Computed values

Formula & Symmetry & Case & Theory & Remark & Result \\
\hline
vacancy of Se beside a vacancy of Se across the layer in free-standing monolayer GeSe (puckered) & - & - & r2SCAN+rVV10 & the same atoms are lower as another defect; not checked against measurements & binding energy E$_{b}$ (neutral defects, positive means attraction) 0.53 eV \\
C on S's site beside C on S's site in the same plane in free-standing monolayer 2H-MoS2 & - & - & rev-vdW-DF2 & not checked against measurements & binding energy E$_{b}$ (neutral defects, positive means attraction) 0.04 eV \\
orthorhombic NiSi (nickel monosilicide) & #62 & Ni–Si vacancy pair & r2SCAN meta-GGA & not checked against measurements & binding energy E$_{b}$ (Si vacancy and Ni vacancy, positive means attraction) 0.36 eV \\
monoclinic Al$_{8}$Mo$_{3}$ & #12 & Al–Mo vacancy pair, β = 101° & r2SCAN meta-GGA & not checked against measurements; uses lower magnetic states in which it wasn't relaxed & binding energy E$_{b}$ (Al vacancy and Mo vacancy, positive means attraction) 0.87 eV \\
Cl on S's site beside Cl on S's site in the same plane in free-standing monolayer 2H-WS2 & - & - & r2SCAN+rVV10 & not checked against measurements & binding energy E$_{b}$ (neutral defects, positive means attraction) 0.33 eV \\
orthorhombic Ru$_{2}$Si & #62 & Si vacancy defect (VSi) & RPBE & not checked against measurements; its lowest form is Ru vacancy plus Ru on Si's site & binding energy E$_{b}$ (Ru vacancy and Ru on Si's site, positive means attraction) 0.27 eV \\
Hf_W with adjacent adsorbed H in monolayer 2H-WSe$_{2}$ without substrate & - & - & rev-vdW-DF2 & the same atoms are lower as another defect; not checked against measurements & binding energy E$_{b}$ (neutral defects, positive means attraction) 1.49 eV \\
cubic RuAl (ruthenium aluminide) & #221 & Al vacancy defect (VAl) & r2SCAN meta-GGA & not checked against measurements; its lowest form is Ru vacancy plus Ru on Al's site; uses lower magnetic states in which it wasn't relaxed & binding energy E$_{b}$ (Ru vacancy and Ru on Al's site, positive means attraction) -0.02 eV \\
O_Se adjacent to V_Se in the same Se plane, free-standing 2H-MoSe$_{2}$ single layer & - & - & HSE06 hybrid DFT & not checked against measurements & binding energy E$_{b}$ (neutral defects, positive means attraction) 0.03 eV \\
orthorhombic Al$_{2}$Ti & #65 & Ti_Al-V_Al pair, a < b setting & RPBE & not checked against measurements; uses lower magnetic states in which it wasn't relaxed & binding energy E$_{b}$ (Al vacancy and Ti on Al's site, positive means attraction) 0.15 eV \\
cubic OsAl & #221 & Os–Al vacancy pair & r2SCAN meta-GGA & not checked against measurements; its lowest form is 2 × Os vacancy plus Os on Al's site; uses lower magnetic states in which it wasn't relaxed & binding energy E$_{b}$ (2 × Os vacancy and Os on Al's site, positive means attraction) 0.78 eV \\
cubic Al$_{3}$Li & #221 & Li_Al-V_Al pair & r2SCAN meta-GGA & not checked against measurements & binding energy E$_{b}$ (Al vacancy and Li on Al's site, positive means attraction) 0.09 eV \\
orthorhombic ZrSi (zirconium monosilicide) & #63 & Si_Zr-V_Zr pair & r2SCAN meta-GGA & not checked against measurements & binding energy E$_{b}$ (Zr vacancy and Si on Zr's site, positive means attraction) 0.24 eV \\
LiAl & Fd-3m & Al vacancy & GGA-PBEsol & not checked against measurements; its lowest form is Li vacancy plus Li on Al's site & binding energy E$_{b}$ (Li vacancy and Li on Al's site, positive means attraction) -0.07 eV \\
Sb on B's site beside a vacancy of N in free-standing monolayer h-BN & - & - & HSE06 hybrid DFT & depends on the cell's size; not checked against measurements & binding energy E$_{b}$ (neutral defects, positive means attraction) 3.62 eV \\
orthorhombic TiSi (titanium monosilicide) & #62 & Ti_Si-V_Si pair & GGA-PBEsol & not checked against measurements & binding energy E$_{b}$ (Si vacancy and Ti on Si's site, positive means attraction) 0.87 eV \\